First-principles data

[HSE06 on r2SCAN+rVV10 geometries] free-standing HfO2 slab (parent phase: tetragonal P42/nmc, orientation: (110), cation layers: 6), Miller indices refer to a 3.6 × 3.6 × 5.2 Å cell, 1 O per 26 Å² cell on each surface replaced by 2 F each (remark: not checked against measurements; it may have no barrier to the lower form; only metastable): γ_surf (mean of both faces, relative to the crystal and free HF and H2O at 0 K) = 0.32 J m⁻², ΔE vs. bulk m-phase (P21/c) and free HF and H2O at 0 K = 240.8 meV per cation, absolute difference in E_vac between the top and bottom surfaces = 0.14 eV
[scalar-relativistic CCSD(T)] two-atom system of uncharged Mg and Mo in free space, unrestricted formalism, lowest electronic state obtained (remark: unlike r2SCAN's): number of excess majority-spin electrons at a distance of 1.6 Å = 2, number of excess majority-spin electrons at a distance of 2 Å = 6
[LAK on r2SCAN geometries] InGaZnO4 quenched into the amorphous state at 3 K ps⁻¹, O atom (neighbours Ga at 1.82 Å (which has 4 O), Zn at 1.92 Å (4 O), In at 2.10 Å (4 O); 2.59 Å from the defect) at an O vacancy holding one H (charge -1; as H on metal; the missing O was bonded to 2 In, 1 Ga and 1 Zn; nearest metals In at 1.3 Å, In at 2.1 Å, Ga at 2.3 Å, Zn at 2.7 Å and Ga at 3.4 Å) (remark: such values missed their lab check; a learned potential made the glass; metals trap two of the electrons, and in HSE06 such forms are almost never as stable as charge +1): oxygen-17 quadrupolar coupling C_Q = 4.44 MHz, asymmetry η_Q of the quadrupole coupling tensor = 0.57
[DD-r2SCAN] HfSiO4 (space group I41/amd), vacancy of O, net spin 0 μB at charge +2 and 1 μB at charge +1 (remark: one charge is never the lowest (negative U)): ε(+/2+) − E_v = 4.32 eV, E_c − ε(+/2+) = 4.26 eV